First-principles data

Within PET-OMat-S (machine-learned potential), AgCrSeTe (space group R3m) (remark: without LO-TO splitting) is found to have a highest zone-center phonon of 235 cm-1. Within DFT (LDA), ordered K0.5Na0.5H (110) (space group P4/mmm, no. 123) (15.4 Å thick film) is found to have a computed band gap of 2.36 eV. ordered Mg0.25Zn0.75O (010) (space group Amm2, no. 38) (4.0 Å thick film) was studied in DFT (PBE), where its mean distance to the nearest neighbour equals 1.929 Å, its distance between the film's outermost nuclei equals 2.756 Å and its shortest distance between two atoms equals 1.885 Å. Within GFN1-xTB (tight binding), Mo4S5TeSe2 (space group Pm) (remark: doubtful: it relaxed to a cell whose proportions differ from the given one's by over 8%) is found to have a hole mass (harmonic mean over directions) of 1.068 m_e, a shear modulus (Hill average) of 27.62 GPa, a Young's modulus (Hill average) of 70.86 GPa, a highest zone-centre vibration of the computed cell of 383.9 cm⁻¹ and a Poisson's ratio (Hill average) of 0.283. In the lab, bulk CdO (Fm-3m) shows an optical gap of 2.1 eV (mostly optical gaps, may exceed electronic gap). The (11-20) surface of wurtzite CdO (space group P63mc) (5.5 Å film) was studied in HSEsol, where its computed band gap equals 2.00 eV. When bulk GeO2 (rutile, P42/mnm) is measured, the band gap is 4.68 eV. The (001) surface of rutile GeO2 (space group P42/mnm) (4.3 Å film) was studied in HSE06@PBE, where its computed band gap equals 2.28 eV. Within LDA+U, ordered Ba0.5Sr0.5HfO3 (space group I-42m, no. 121) (remark: doubtful) is found to have a hole mass (harmonic mean over directions) of 1.855 m_e. Within DFT (LDA), ordered Sc0.6In0.4N (100) (space group C2/m, no. 12) (4.7 Å thick film) is found to have a computed band gap of 0.00 eV. CoAs (010) (space group Pnma, no. 62) (7.0 Å thick film) was studied in DFT (PBE), where its mean distance to the nearest neighbour equals 2.290 Å, its distance between the film's outermost nuclei equals 5.474 Å and its shortest distance between two atoms equals 2.256 Å. In the lab, Zn2P2O7 (C2/c) shows a formation enthalpy of -600 kcal/mol (single crystal, 298.15 K). Within DFT (PBE), thortveitite-type Zn2P2O7 is found to have a formation energy of -1.97 eV/atom. Within DFT (PBEsol), Cl substituting for O in MnP2O6 (space group P-31m) (1 in 18) is found to have a computed widest gap near the Fermi level of 1.214 eV and a computed gap between filled and empty levels of 0.000 eV. Within PW91, ordered Rb0.5K0.5CuO2 (010) (space group Amm2, no. 38) (7.0 Å thick film) is found to have an ionization potential of 3.62 eV. The (10-10) surface of MgSn2Br6 (space group P-31m) (12.2 Å film) was studied in DFT (LDA), where its ionization potential equals 6.09 eV. A two-dimensional crystal of SiAs was studied in HSE06@PBE, where its computed band gap equals 2.38 eV. Within optB88-vdW, a two-dimensional crystal of InSbTe3 (space group R3m, no. 160) (1 layer thick) is found to have a cleavage energy of 0.39 J/m2. Within PET-OMat-S (machine-learned potential), the (001) surface of MnFe2Ni3 (space group P2/m) (12.2 Å film) is found to have a surface energy of 2.12 J/m2. R8 Si (10-10) (8.9 Å film with H-terminated surfaces) was studied in DFT (PBE), where its ionization potential equals 4.69 eV. Within DFT (PBEsol), hexagonal MgCsCl3 (11-20) (space group P6_3/mmc, no. 194) (11.2 Å thick film) (remark: doubtful: it includes the strain energy of another functional's geometry) is found to have a surface energy of 0.18 J/m2. The (010) surface of PdNiGe2 (space group Pmc21) (18.0 Å film) was studied in DFT (r2SCAN), where its density of states within about 0.2 eV of the Fermi level equals 0.403 states/eV per atom. ZnHgCdS3 (010) (space group Cm, no. 8) (8.1 Å thick film) was studied in HSE06@PBE, where its computed band gap equals 2.35 eV. A two-dimensional crystal of InSbSe3 (space group R3m, no. 160) (1 layer thick) was studied in DFT (LDA), where its cleavage energy equals 0.25 J/m2. Within DFT (PBE), the point defect Ga_Si in Ta2Si (space group Ibam, no. 72) (-1% biaxial strain in the (100) plane, 1/8 doping) is found to have a density of states within about 0.4 eV of the Fermi level of 0.559 states/eV per atom. ZnCl2 (100) (space group Pna2_1, no. 33) (6.4 Å thick film) was studied in PET-OMat-S+D3(BJ) (machine-learned potential), where its surface energy equals 0.24 J/m2. Experiment gives SiO2 (amorphous) an ionisation energy of 9.4 eV. β-cristobalite SiO2 (110) (space group I-42d, no. 122) (7.1 Å thick film) was studied in DFT (r2SCAN), where its ionization potential equals 8.47 eV. The point defect As_i^0 in Ga6InAs2Sb5 (space group R3m, no. 160) (42-atom host supercell) was studied in BLYP, where its density of states within about 0.4 eV of the Fermi level equals 0.109 states/eV per atom. berndtite (SnS2) (space group P-3m1, no. 164) was studied in PET-OMAD-S+D3(BJ) (machine-learned potential), where its volume equals 21.0 Å³/atom. Within DFT (PBE), TaC (space group I4/mmm, no. 139) is found to have a density of states within about 0.4 eV of the Fermi level of 0.312 states/eV per atom. Within DFT (LDA), rutile VO2 (space group P4_2/mnm, no. 136) is found to have a density of states within about 0.4 eV of the Fermi level of 0.726 states/eV per atom. Within rigid-ion Morse (force field), ordered Mg0.6Zn0.4O (space group C2/m, no. 12) (remark: without LO-TO splitting) is found to have a highest zone-center phonon of 667 cm-1. Within MACE-MPA-0+D3(BJ) (machine-learned potential), NbBiNaKO6 (space group F-43m, no. 216) is found to have a formation energy of -1.95 eV/atom. Within DFT (PBE), SnSi3CGe3 (010) (space group Cm, no. 8) (7.6 Å thick film) is found to have an electron affinity of 4.49 eV. A sheet of NbMoS4 (space group Cm) (3 layers) was studied in PBE+D3(BJ), where its work function equals 6.07 eV.